Crystal; Space group; Case; Theory; Remark; Result
HgSnN2; R3m, no. 160; -2.4% [11-20] uniaxial strain; revPBE; -; calculated band-gap energy 0.00 eV
Mo4O5; I4/m, no. 87; -; PET-OMAD-S (machine-learned potential); doubtful: the cell's symmetry or starting geometry may have kept it from a lower structure; softest optical mode frequency at q = 0 (negative if unstable) 65.68 1/cm
ScIn2GaO6; R3; -; WC; -; average electron effective mass 0.26 m0
CuScO2; P4/mmm, no. 123; -; r²SCAN+rVV10; -; "average DOS within approximately ±0.2 eV of the Fermi level 0.288 states/eV per atom; ⟨v_F⟩ 5.270 10⁵ m/s"
RuCoIrSi6; Imm2, no. 44; -; PET-OMat-S (machine-learned potential); -; "shear modulus (VRH average) 60.75 GPa; Hill-averaged Young's modulus 162.7 GPa; ν_VRH 0.339; longitudinal sound speed in the polycrystalline material 6.084 km s⁻¹; shear sound speed (polycrystalline) 3.005 km s⁻¹; Debye temperature from elastic constants 414.0 K"
GeTiO3; R-3; -; DFT (PBEsol); -; "D_calc 3.994 g/cm^3; average distance from each atom to its closest neighbor 1.913 angstrom; unit cell dimension a 4.980 angstrom; c 19.57 angstrom; mean distance between the germanium site and the 6 closest atoms 2.690 angstrom"
BiSbSe2Te; R3m, no. 160; +1.2% (0001) biaxial strain; PET-OMAD-S+D3(BJ) (machine-learned potential); -; softest optical mode frequency at q = 0 (negative if unstable) 53.94 1/cm
Sc2Se2Te; R-3m, no. 166; -; rVV10; -; bulk modulus 35 GPa